First-principles data

Q: What does PBEsol on HSE06 geometries give for Si on C's site (charge +1; spin moment 1 μB; 1.2 Å into the 4H-SiC from the interface at the Si face (0001) of 4H-SiC; nearest its centre are Si at 0.0 Å, Si at 2.2 Å and Si at 2.2 Å) in a stack of 4H-SiC/SiO2 heterostructure formed on the polar faces (remark: atoms' shifts narrowly missed their lab check; one small model of the interface)?
A: The initial-state contribution to the defect-induced C 1s binding-energy shift ΔEB of an individual atom 3.1 Å from the defect center (algebraically higher of 2 distinct shifts at that distance) is 0.75 eV, the initial-state O 1s binding energy shift due to the defect, for a single atom 3.1 Å from the defect centre is 0.58 eV, the initial-state C 1s core-electron binding energy shift (ΔCEBE) induced by the defect on one atom lying 3.2 Å from its centre, the lower in value of 2 classes at that radius is 0.49 eV, the initial-state contribution to the defect-induced C 1s binding-energy shift ΔEB of an individual atom 3.2 Å from the defect center (algebraically higher of 2 distinct shifts at that distance) is 0.83 eV, the defect-induced C 1s XPS binding energy shift in the initial-state approximation, averaged over the 3 atoms forming the lower-valued of 2 sets located 3.3 Å from the center of the defect is 0.40 eV and the initial-state contribution to the defect-induced C 1s binding-energy shift ΔEB of an individual atom 3.3 Å from the defect center (algebraically higher of 2 distinct shifts at that distance) is 0.57 eV.